Crystal	Symmetry	Case	Method	Remark	Result
Mo3TaSe6Te2	P-6m2, #187	indium substitutional on molybdenum (In_Mo) (site 2 of 2), In doping level: 11.1%	HISS	-	density of states within about 0.4 eV of the Fermi level 0.293 states/eV per atom
Zr5Hf2C7	R-3m, #166	neutral carbon vacancy defect (v_C) (site 3 of 4), 42-atom supercell	r2SCAN meta-GGA	-	density of states within about 0.4 eV of the Fermi level 0.141 states/eV per atom
AlV6Ge	Pm-3, #200	-	r2SCAN+rVV10	-	density of states within about 0.4 eV of the Fermi level 1.189 states/eV per atom; spin polarisation near the Fermi level -16.26 %; largest spin moment on one atom 0.305 μB
NiIr7Fe4	P-3m1, #164	zinc substitutional on iron (Zn_Fe) (site 2 of 2), Zn doping level: 6.25%	r2SCAN meta-GGA	-	density of states within about 0.4 eV of the Fermi level 0.901 states/eV per atom; spin polarisation near the Fermi level -15.71 %; net spin moment of the cell 53.61 μB; largest spin moment on one atom 3.191 μB
Mo13Nb3	Amm2, #38	-	OFR2	-	density of states within about 0.4 eV of the Fermi level 0.552 states/eV per atom
V2TaGe6	C222, #21	-	r2SCAN meta-GGA	-	density of states within about 0.4 eV of the Fermi level 0.425 states/eV per atom
Cu2Au	I4_1/amd, #141	-	HSE06 hybrid DFT	-	density of states within about 0.4 eV of the Fermi level 0.212 states/eV per atom
B2 CuPd	-	magnesium substitutional on copper (Mg_Cu), 1 out of 16	r2SCAN meta-GGA	doubtful	density of states within about 0.4 eV of the Fermi level 0.714 states/eV per atom
SrCu3O4	Pm-3n	Ga substituting for Cu, 1 in 12	BEEF-vdW	-	density of states within about 0.4 eV of the Fermi level 0.410 states/eV per atom
Ba2ScSnO6	P4/mmm	-	r2SCAN+D3(BJ)-ATM	-	density of states within about 0.4 eV of the Fermi level 0.718 states/eV per atom
BaPd2Bi3	R-3m	neutral Ba vacancy, 24-atom cell	DFT-LDA	-	density of states within about 0.4 eV of the Fermi level 0.484 states/eV per atom
ScPdAuAg	I-4m2	neutral Sc-on-Au antisite, 32-atom cell	r2SCAN+SOC	-	density of states within about 0.4 eV of the Fermi level 0.438 states/eV per atom
TiPt2Ni2Si3	P2, #3	-	SOGGA	-	density of states within about 0.4 eV of the Fermi level 0.559 states/eV per atom
Ti4CrWGa4	P4/m	-	TPSS	-	density of states within about 0.4 eV of the Fermi level 0.652 states/eV per atom; spin polarisation near the Fermi level -17.67 %; largest spin moment on one atom 2.998 μB
Al2AuTi3	P4/mmm, #123	-	HSE06 hybrid DFT	-	density of states within about 0.4 eV of the Fermi level 0.627 states/eV per atom
ordered In0.5Ga0.5BP2	Amm2, #38	neutral native gallium interstitial (Ga_i), 32-atom supercell	DFT (PBEsol)	-	density of states within about 0.4 eV of the Fermi level 0.139 states/eV per atom
InNiSn	F-43m	neutral Sn-on-In antisite, 24-atom cell	SCAN	-	density of states within about 0.4 eV of the Fermi level 0.360 states/eV per atom
Al2CuIr2MnZr2	P-4m2, #115	-	DFT (PBEsol)	-	density of states within about 0.4 eV of the Fermi level 0.510 states/eV per atom
Zr2NaAsTe2	R-3m, #166	-	r2SCAN meta-GGA	-	density of states within about 0.4 eV of the Fermi level 0.296 states/eV per atom
Al3Co3CuTa2	Amm2, #38	-	mBEEF	-	density of states within about 0.4 eV of the Fermi level 0.577 states/eV per atom
HfMnPd6	P4/mmm	Pt substituting for Pd (next to 4 Hf and 8 Pd), 1 in 24	DFT (PBEsol)	-	density of states within about 0.4 eV of the Fermi level 0.704 states/eV per atom; spin polarisation near the Fermi level 15.82 %; net spin moment of the cell 16.42 μB; largest spin moment on one atom 3.940 μB
Pt2Ir3La	P6/mmm, #191	neutral antisite iridium on the platinum sublattice (Ir_Pt), 36-atom supercell	rev-vdW-DF2	-	density of states within about 0.4 eV of the Fermi level 0.876 states/eV per atom
Mo2WNbTe8	P-6m2, #187	arsenic substitutional on tellurium (As_Te) (site 4 of 4), 1 out of 32	BEEF-vdW	doubtful: the cells may differ in a second way, such as a distortion that only some of them made, so their differences needn't come from the stated change	density of states within about 0.4 eV of the Fermi level 0.430 states/eV per atom
In3RuY	Pm-3m, #221	neutral native indium interstitial (In_i), 30-atom supercell	HSE06 hybrid DFT	-	density of states within about 0.4 eV of the Fermi level 0.297 states/eV per atom